Calculated properties

compound  case  method  theoretical Eg [eV]
GeC  sheet, two layers, parallel, C over Ge  LDA  1.55